Computed values

Task: estimate the DFT-r2SCAN result for ruthenium-site niobium (NbRu) in B2 RuTi (12.5% Nb).
Answer: density of states within about 0.4 eV of the Fermi level 0.573 states/eV per atom

Q: What does r2SCAN+SOC give for a neutral niobium vacancy (VNb) in Cu2NbZr3 (space group P4/mmm) (24-atom cell)?
A: The density of states within about 0.4 eV of the Fermi level is 1.116 states/eV per atom.

Q: What does SG4 give for Ca3N (space group P6_3/mcm)?
A: The density of states within about 0.4 eV of the Fermi level is 0.554 states/eV per atom.

Q: What does DFT-r2SCAN give for a neutral palladium vacancy (VPd) (5-fold site) in AlLa2Pd3Zn4 (space group P-4m2) (30-atom cell)?
A: The density of states within about 0.4 eV of the Fermi level is 0.522 states/eV per atom.

Q: What does DFT-r2SCAN give for AuCu2Hf3Zn3 (space group P31m)?
A: The density of states within about 0.4 eV of the Fermi level is 0.534 states/eV per atom.

Q: What does DFT-PBEsol give for Cu2Ga2HfNi2Ti (space group P-4m2)?
A: The density of states within about 0.4 eV of the Fermi level is 0.448 states/eV per atom.

Q: What does DFT-HSE06 give for indium-site magnesium (MgIn) in Hf2InPd3 (space group P-3m1) (1 in 6)?
A: The density of states within about 0.4 eV of the Fermi level is 0.469 states/eV per atom.

Task: estimate the r2SCAN+SOC result for barium-site rubidium (RbBa) (10-fold site) in Ba2GaPdRh (space group P4/nmm) (25% Rb).
Answer: density of states within about 0.4 eV of the Fermi level 0.430 states/eV per atom

Task: estimate the DFT-r2SCAN result for a neutral V vacancy in VMo7 (space group R-3m) (32-atom cell).
Answer: density of states within about 0.4 eV of the Fermi level 0.584 states/eV per atom

Task: estimate the optB88-vdW result for zinc-site silver (AgZn) in Mg5Zn (space group Pmmm) (1 in 12).
Answer: density of states within about 0.4 eV of the Fermi level 0.361 states/eV per atom

Q: What does DFT-HSE06 give for zirconium-site manganese (MnZr) in SiZr2 (space group I4/mcm) (1 in 16)?
A: The density of states within about 0.4 eV of the Fermi level is 0.420 states/eV per atom, the spin polarisation near the Fermi level is 12.61 %, the net spin moment of the cell is 2.022 μB and the largest spin moment on one atom is 4.052 μB.

Task: estimate the DFT (LDA) result for Y6Te3Se2 (space group C2/m).
Answer: density of states within about 0.4 eV of the Fermi level 0.636 states/eV per atom

Task: estimate the DFT-r2SCAN result for a neutral carbon vacancy (VC) in C2Nb4SnZn (space group P-6m2) (32-atom cell).
Answer: density of states within about 0.4 eV of the Fermi level 0.547 states/eV per atom

Q: What does r2SCAN+rVV10 give for Ti substituting for Mn in Cu2InMnSe4 (space group I-42m) (1 in 4)?
A: The density of states within about 0.4 eV of the Fermi level is 0.336 states/eV per atom, the spin polarisation near the Fermi level is 54.83 %, the net spin moment of the cell is 13 μB and the largest spin moment on one atom is 4.294 μB.

Q: What does r2SCAN+SOC give for CuNbSn (space group Pnma)?
A: The density of states within about 0.4 eV of the Fermi level is 0.283 states/eV per atom.

Task: estimate the r2SCAN+rVV10 result for CuH2Ti2 (space group I4/mmm).
Answer: density of states within about 0.4 eV of the Fermi level 0.642 states/eV per atom

Q: What does r2SCAN+rVV10 give for B2Mg2Rh5V (space group P4/mbm)?
A: The density of states within about 0.4 eV of the Fermi level is 0.327 states/eV per atom, the spin polarisation near the Fermi level is 31.26 % and the largest spin moment on one atom is 0.664 μB.

Task: estimate the DFT-PBEsol result for yttrium-site lutetium (LuY) in Sb2SiY4 (space group I-42d) (1 in 16).
Answer: density of states within about 0.4 eV of the Fermi level 0.775 states/eV per atom

Q: What does DFT-PBEsol give for Zn substituting for Al in Ag5Al (space group Pmmn) (1 in 4)?
A: The density of states within about 0.4 eV of the Fermi level is 0.293 states/eV per atom.

Task: estimate the DFT-r2SCAN result for Rh6NiAl5 (space group Cmmm).
Answer: density of states within about 0.4 eV of the Fermi level 0.321 states/eV per atom, spin polarisation near the Fermi level -40.88 % and largest spin moment on one atom 1.037 μB

Task: estimate the DFT-PBEsol result for WTi2VC4 (space group P-1).
Answer: density of states within about 0.4 eV of the Fermi level 0.374 states/eV per atom

Task: estimate the DFT-r2SCAN result for Ga6Hf6NiPd5 (space group P3) (far pair).
Answer: density of states within about 0.4 eV of the Fermi level 0.368 states/eV per atom and interaction energy of the pair (negative for attraction) 0.018 eV

Task: estimate the DFT-HSE06 result for strontium-site yttrium (YSr) in In4PdSr (space group P2_1/m) (1 in 4).
Answer: density of states within about 0.4 eV of the Fermi level 0.314 states/eV per atom

Task: estimate the DFT-r2SCAN result for selenium-site arsenic (As_Se) (next to 1 V and 2 Zr) in Se4VZr (space group P2/m) (6.25% As).
Answer: density of states within about 0.4 eV of the Fermi level 0.447 states/eV per atom, spin polarisation near the Fermi level 56.69 %, net spin moment of the cell 4.038 μB and largest spin moment on one atom 1.497 μB